Computed values

Within PBEsol on HSE06 geometries, a vacancy on the zinc sublattice in wurtzite zinc oxide (charge +1, spin 3/2, about C3v symmetry, nucleus: Zn with 4 O at 1.96 to 1.98 Å, 4.84 Å from the atom with the most spin, mean of 6 alike) (remark: the isotropic part lacks core polarization) is found to have an isotropic ⁶⁷Zn hyperfine coupling a of -1.34 MHz and an axial ⁶⁷Zn hyperfine coupling b (A∥ = a + 2b) of 0.11 MHz. Within HSE, F on O's site next to interstitial F in InGaZnO4 [P2/m] (Ga and Zn ordered in rows, charge +1, spin 1/2, on the O site with 2 Ga and 2 Zn at a mean 1.99 Å, about C1 symmetry, nucleus: Zn with 5 O at 1.96 to 2.13 Å, 2.13 Å from the atom with the most spin) (remark: the isotropic part lacks core polarization) is found to have an isotropic ⁶⁷Zn hyperfine coupling a of -24.6 MHz and an axial ⁶⁷Zn hyperfine coupling b (A∥ = a + 2b) of 1.10 MHz. Within r2SCAN on HSE06 geometries, a defect pair of substitutional zinc and interstitial copper in diamond cubic silicon (charge +1, spin 1, about C3v symmetry, nucleus: Zn with 4 Si at 2.27 to 2.56 Å and 1 Cu at 2.34 Å, part of the defect, 2.55 Å from the atom with the most spin) (remark: the ground state is unsure; probably depends on the cell's size; rough, as it's sensitive to the k-mesh; the isotropic part lacks core polarization) is found to have an isotropic ⁶⁷Zn hyperfine coupling a of -4.68 MHz and an axial ⁶⁷Zn hyperfine coupling b (A∥ = a + 2b) of -2.99 MHz.